First-principles data

Ca8Hf3GeO16 in P21/m, (100) surface
functional: r2SCAN
ionization potential (IP): 5.82 eV

SbSiN(0 1 0) in Pca2_1
functional: r2SCAN
ionization potential (IP): 4.81 eV

Li4Sr2CaSi2N6(2 0 1) in C2/m
functional: r2SCAN
ionization potential (IP): 2.90 eV

MgBe2(PO4)2(0 0 1) in C2/c
functional: r2SCAN
ionization potential (IP): 8.13 eV

K2Mg7Sn2As8 (potassium magnesium tin arsenide) in P-4m2, (0 0 1)-oriented surface
functional: r2SCAN+rVV10
ionization potential (IP): 1.79 eV

K2OsO3 (potassium osmium oxide) in Immm, (0 0 1)-oriented surface
functional: r2SCAN+rVV10
ionization potential (IP): 2.34 eV

Li3BiO4 (lithium bismuth oxide) in P4_2/mnm, (1 1 0)-oriented surface
functional: r2SCAN+rVV10
ionization potential (IP): 6.44 eV

BaMgH3Cl in Pnma, (102) surface
functional: r2SCAN
ionization potential (IP): 5.32 eV

Zn2GaSbN4(0 1 0) in Pmn2_1
functional: r2SCAN
ionization potential (IP): 5.46 eV

Cu3Nb7O19 (copper niobium oxide) in P6_3/m, (10-10)-oriented surface
functional: r2SCAN
ionization potential (IP): 6.57 eV

TlNb3O6 (thallium niobium oxide) in R-3, (0001)-oriented surface
functional: r2SCAN+rVV10
ionization potential (IP): 4.29 eV

CuTaO3 (copper tantalum oxide) in C2/m, (1 1 -1)-oriented surface
functional: r2SCAN+U+rVV10
ionization potential (IP): 5.86 eV

Ba3Lu2O6 in I4/mmm, (001) surface
functional: r2SCAN
ionization potential (IP): 4.18 eV

Zr2NbO2N3(1 1 0) in Cmcm
functional: r2SCAN
ionization potential (IP): 5.78 eV

Cu3VSe2S2(1 1 0) in Cmm2
functional: r2SCAN
ionization potential (IP): 4.52 eV

NaCa3AlAs2Se2 in C2/c, (001) surface
functional: r2SCAN+rVV10
ionization potential (IP): 3.58 eV